Computed values

crystal, space group, system, method, remark, result
gaseous VI4, -, name: vanadium tetraiodide, ωB97X-D3(BJ), -, energy of zero-point vibrations 0.093 eV; lowest harmonic wavenumber ν̃_min 41 cm^-1; highest harmonic vibrational frequency 364 cm^-1
shorted metal-ferroelectric-metal structure of Pca2_1 Hf0.5Zr0.5O2(001) with W(110) as top and bottom electrodes, -, "8 cation planes thick, ordered alloy, bcc W strained to fit the film, abrupt single-domain model, polarization counted from cubic fluorite, with 1/2 O removed and 1/2 N added for each outermost cation at its top interface, polarized away from the top interface", PBEsol with a finer k-mesh on r2SCAN+rVV10 geometries, not checked against measurements; includes any change in the interface's reconstruction, "energy change from the stoichiometric interface (relative to O2 and N2 at 0 K, uncorrected) 1.82 eV per O replaced"
AlBrCl adsorbate on the Al/Sc-terminated Al3Sc(111) facet, -, -, rev-vdW-DF2, -, adsorbate net charge from Bader charge analysis -0.58 e; ΔΦ_ads at an area of 1.16 nm² per adsorbate 0.48 eV; top harmonic vibrational frequency of the adsorbed species 511 cm^-1
gas-phase reaction Cu(acac)(NCMe) → Cu(acac) + MeCN, -, "NCMe: acetonitrile, acac: acetylacetonato", PBE0-D3(BJ), this method missed its lab check, bond dissociation enthalpy (BDE) at 298 K 118.6 kJ mol⁻¹; reaction entropy at a temperature of 298 K and a pressure of 1 bar 118 J/(mol K)
amorphous In-Ga oxide (In:Ga = 1:2), -, "Ga atom (bonded to 4 O at 1.84 to 1.88 Å), defect-free, quenched sample 1", HSE06 on r2SCAN geometries, such values missed their lab check; a learned potential made the glass, ⁷¹Ga quadrupolar coupling constant C_Q -16.7 MHz
"slab model of the orthorhombic Pca21 HfO2 (111) surface (free-standing, 3 cation layers)", -, "c is the polar axis, 4 O per 45 Å² exchanged for F on each surface (2 F per O), faces assigned from the as-cleaved polarization", r2SCAN on r2SCAN+rVV10 geometries, "not checked against measurements; the film left that phase as it relaxed, and what it became depends on the search", "excess energy normalised to surface area, averaged over both sides, taking the crystal and free HF and H2O at 0 K as zero -1.100 J m-2; total energy referenced to the monoclinic (P21/c) bulk crystal and isolated HF and H2O at T = 0 K -452.5 meV per cation; substitution energy per O replaced with 2 F, relative to the clean slab, with HF as reactant and H2O as by-product (negative if exothermic) -1.772 eV; vacuum-level shift on going from the negatively to the positively polarised face 0.42 eV"
Ti in place of one Co atom 1.9 Å below the ferromagnetic Co(0001) surface, -, -, RPBE on rescaled rev-vdW-DF2 geometries, the same calculation in rev-vdW-DF2 missed its lab check on pure metals, "Ti_Co defect formation energy (μ_Ti from solid Ti, μ_Co from ferromagnetic bulk Co) -0.57 eV; energy of segregation from the corresponding site 4.0 Å deep to this site (negative if favorable) -0.06 eV"
"ZrO2:Ge (Pca2₁, Ge on 6.25% of cation sites)", -, "(111) epitaxial film, +1% biaxial strain, alloy modeled by one Zr30Ge2O64 SQS, polarization reversal of 32 formula units along the lowest path found without constraints", DFT-PBEsol, not checked against measurements; the path passes a structure below both polar states, polarization switching barrier 7.9 meV per formula unit
a-Si3N4 surface bearing 4.3 NH2 groups and 4.3 NH groups per nm², -, "reaction [C6H5S]* + HfCl4 → Cl* + [C6H5S]HfCl3 at a full inhibitor layer of benzenethiol (bound by PhSH + NH2* → C6H5S* + NH3; 3.4 per nm²), less one molecule per cell,, A = 1.16 nm², P = 10 Pa", transition-state theory on r2SCAN+rVV10, not checked against measurements; an unconfirmed saddle; its edge-sharing tetrahedra may be unusually reactive; one patch of a glass that a learned potential made; the slab has a lower form; with estimated vibrations, "log10 of the prefactor of the reaction from the adsorbed state in s⁻¹ at 250 °C 13.1; log k (base 10, k in s⁻¹) for the surface reaction from the adsorbed state at 250 °C -5.4"
α-quartz O2Si, P3_221, "Se atom occupying an O lattice site, under the most favourable growth conditions for the dopant, Δμ_Se = -0.77 eV and Δμ_O = -4.53 eV relative to the elemental phases", r2SCAN with HSE06 band edges, not converged with the cell's size; not checked against measurements, ΔE_f(q = +1) with the Fermi energy at the VBM -0.87 eV; ΔE_f(q = 0) with the Fermi energy at the VBM 1.31 eV; ΔE_f(q = -1) with the Fermi energy at the VBM 9.40 eV; ΔE_f(q = -2) with the Fermi energy at the VBM 16.62 eV; defect formation enthalpy with the Fermi energy at midgap 1.31 eV
Ir, -, "Al-vacancy complex, most stable configuration on the diffusion path", RPBE, the same calculation in PBEsol missed its lab check, lowest principal value of the force dipole tensor (positive when it dilates the crystal) -12.3 eV; median of the three elastic dipole tensor eigenvalues (positive when the crystal tends to expand) -11.9 eV; maximum eigenvalue of the elastic dipole tensor P_ij (positive = expansive) -10.9 eV
GeSc, Cmcm, "after r2SCAN structural relaxation, unit cell with c < a < b", DFT (r2SCAN), -, Fermi velocity averaged over the Fermi surface 5.13 ×10⁵ m/s
amorphous InGaZnO4 generated with a cooling rate of 270 K/ps, -, "O atom (of a hydroxyl; neighbours Ga at 1.88 Å (which has 4 O), In at 2.24 Å (6 O), Zn at 2.25 Å (5 O); H at 1.001 Å; 1.0 Å from the defect) at interstitial H (charge +1; as a hydroxyl; nearest metals Ga at 2.3 Å, Ga at 2.7 Å, Zn at 2.7 Å, In at 2.8 Å and Zn at 3.0 Å)", DFT (r2SCAN), "not checked against measurements; a learned potential made the glass; without the cell's charged background, about 0.2 eV higher per unit of positive charge; with the core hole its sign may differ", "O 1s BE shift (initial state only) vs. mean O BE of the defect-free film 1.45 eV; O 1s BE shift (initial state only, same atom, defective minus pristine) 1.72 eV"
one Mo atom on free-standing monolayer 1H-MoSe2 with a vacancy of one Mo and all its six Se neighbours, -, -, HSE06+rVV10 on r2SCAN+rVV10 geometries, the same calculation in r2SCAN+rVV10 missed its lab check; the empty opening is metastable, "adsorption energy at the most stable site, relative to the isolated atom (positive = bound) 6.43 eV; transition-state energy for penetration relative to the free atom -5.29 eV; energy change from an adatom on the pristine sheet to the most stable site -5.41 eV; energy relative to an adatom on the pristine sheet at the transition state for passing through -4.28 eV"
gas-phase silylation Ni(CH2CHCH2)Cp + SiH4 → Ni(CH2CHCH2)(SiH3) + CpH, -, -, PBE0-D3(BJ)//ωB97X-D3(BJ), not checked against measurements, molar reaction enthalpy Δ_rH at T = 298 K 160.2 kJ mol⁻¹
N2 on Si(110) whose top Si atoms each carry one H, -, "intact molecule, surface coverage 0.80 nm^-2", r2SCAN+rVV10, -, "surface distortion energy 0.00 eV; molecular deformation energy on adsorption 0.00 eV; adsorbate-slab interaction energy, excluding deformation energies -0.08 eV; nonlocal correlation contribution to the adsorption energy (dispersion) -0.06 eV; change in zero-point energy upon adsorption 0.01 eV; top harmonic vibrational wavenumber of the adsorbate 2425 cm^-1"